Crystal; Space group; System; Method; Remark; ΔEf [eV atom⁻¹]
Ti4Ru; R-3m; -; vdW-DF-cx; doubtful: it includes the strain energy of another functional's geometry; -0.32
CaSn2Br6; C2/m; 2D sheet, 1 layer; r2SCAN-L; doubtful: it includes the strain energy of another functional's geometry; -1.37
Sc3Cu2; P4/mmm; -; BEEF-vdW; doubtful: it includes the strain energy of another functional's geometry; -0.20
Sn2Mo2S5Se3; Cm; -; LDA; doubtful: it includes the strain energy of another functional's geometry; -0.48
RuPSe; P2_1/c; -; HSE; doubtful: it includes the strain energy of another functional's geometry; -0.64
Ca3ZrPd4; P4/mmm; -; GGA-PBEsol; -; -0.64
K8CoCuP4; P2/m; -; GGA-PBEsol; -; -0.20
MgV2Cl6; C2/m; -; rVV10; not the ground state; -1.60
MnVCo4Sn6; Immm; -; r²SCAN; -; -0.02
RbK2H2F; I4/mmm; -; GGA-PBEsol; -; -1.04
Pb8Mg2TeS5Se4; Amm2; -; WC; doubtful: it includes the strain energy of another functional's geometry; -0.68
SrLaAuGe; F-43m; -; r²SCAN; -; -0.82